Calculated properties

| Crystal | Case | Functional | Result |
|---|---|---|---|
| the transition state in the aqueous cleavage of the Si-C bond of Si(OSiH3)3-CH3 (a cluster model of a low-k organosilicate) by H3PO4 | 3 further explicit waters, etchant at 1 mol/L, direct path with no adduct; at this point: Si-O forms, Si-C breaks and 2 H transfers | B3LYP-D4/C-PCM | Si–C(leaving group) distance 2.039 Å; abs(ν_imag) 1222 cm-1; interatomic distance r(Si-O) for the developing bond 1.827 Å; angle θ between the incipient bond and the bond to the leaving group (LG) 84 ° |
| the intermediate in the aqueous cleavage of the Si-C bond of Si(OH)F2-CH3 (a cluster model of a low-k organosilicate) by HF | 3 further explicit waters, etchant at 1 mol/L, associative path; at this point: adduct | B3LYP-D4/C-PCM | Si–C(leaving group) distance 1.853 Å |
| the first transition state in the aqueous cleavage of the Si-C bond of Si(OH)3-CH2SiH3 (a cluster model of SiC or SiCO) by HF | 1 further explicit water, etchant at 1 mol/L, dissociative path; at this point: Si-C breaks and 2 H transfers | B3LYP-D4/C-PCM | Si–C(leaving group) distance 1.962 Å; abs(ν_imag) 145 cm-1 |
| SiH₃N(CH₃)₂ + Zn(C₂H₅)₂ → SiH₂(CH₂CH₃)(N(CH₃)₂) + ZnH(C₂H₅) (ligand exchange, gas phase) | - | ωB97X-D3(BJ) | length of the newly formed Si–C bond in the first product 1.87 Å; Mayer bond order of the new Si-C bond in the first product 1.07; charge on Si in the first product from Hirshfeld population analysis 0.35 e; new Zn–H bond length in the second product 1.54 Å; Mayer bond index for the Zn-H bond formed in the second product 0.94; Hirshfeld atomic charge of Zn in the second reaction product 0.41 e |
| second intermediate in the aqueous cleavage of the Si-C bond of SiF3-CH3 (a cluster model of a low-k organosilicate) by water (helped by ethylenediamine) | 3 further explicit waters, etchant at 1 mol/L, associative path; at this point: adduct | B3LYP-D4/C-PCM | Si–C(leaving group) distance 1.918 Å |
| gaseous SiMe2(OEt)2 | name: diethoxydimethylsilane | ωB97X-D3(BJ) | centre-to-ligand Si–C distance 1.858 Å; centre-to-ligand Si–O distance 1.649 Å; angle subtended at Si by two C atoms 114 °; θ_min(C–Si–O) 105 °; largest C–Si–O bond angle 112 °; angle subtended at Si by two O atoms 111 ° |
| intermediate in the aqueous cleavage of the Si-C bond of SiF3-CH3 (a cluster model of a low-k organosilicate) by OH⁻ | 1 further explicit water, etchant at 1 mol/L, associative path; at this point: adduct | B3LYP-D4/C-PCM | Si–C(leaving group) distance 1.869 Å; Si-O bond length (entering group) 1.690 Å; angle of the new bond relative to the bond to the leaving group 124 ° |
| the second transition state in the aqueous cleavage of the Si-C bond of Si(CH2SiH3)F2-CH2SiH3 (a cluster model of SiC or SiCO) by F⁻ | 3 further explicit waters, etchant at 1 mol/L, associative path; at this point: Si-O forms, Si-C breaks and H transfer | B3LYP-D4/C-PCM | Si–C(leaving group) distance 2.443 Å; abs(ν_imag) 1116 cm-1; interatomic distance r(Si-O) for the developing bond 1.860 Å; angle θ between the incipient bond and the bond to the leaving group (LG) 73 ° |
| the first transition state in the aqueous cleavage of the Si-C bond of SiF3-CH3 (a cluster model of a low-k organosilicate) by two HF | 3 further explicit waters, etchant at 1 mol/L, its parts already together, associative path; at this point: Si-F forms and H transfer | B3LYP-D4/C-PCM | Si–C(leaving group) distance 1.834 Å; abs(ν_imag) 137 cm-1; interatomic distance r(Si-F) for the developing bond 2.303 Å; angle θ between the incipient bond and the bond to the leaving group (LG) 83 ° |
| second transition state in the aqueous cleavage of the Si-C bond of SiF3-CH2SiH3 (a cluster model of SiC or SiCO) by OH⁻ | 3 further explicit waters, etchant at 1 mol/L, associative path; at this point: Si-O forms, Si-C breaks and H transfer | B3LYP-D4/C-PCM | Si–C(leaving group) distance 2.264 Å; abs(ν_imag) 1415 cm-1; interatomic distance r(Si-O) for the developing bond 1.863 Å; angle θ between the incipient bond and the bond to the leaving group (LG) 77 ° |
| first transition state in the aqueous cleavage of the Si-C bond of Si(OH)3-CH3 (a cluster model of a low-k organosilicate) by NH2O⁻ | 3 further explicit waters, etchant at 1 mol/L, associative path; at this point: Si-O forms | B3LYP-D4/C-PCM | Si–C(leaving group) distance 1.861 Å; abs(ν_imag) 153 cm-1; interatomic distance r(Si-O) for the developing bond 2.307 Å; angle θ between the incipient bond and the bond to the leaving group (LG) 83 ° |
| gaseous SiEt3⁺ | singlet, cation of: triethylsilicon | ωB97X-D3(BJ) | centre-to-ligand Si–C distance 1.830 Å; angle subtended at Si by two C atoms 120 ° |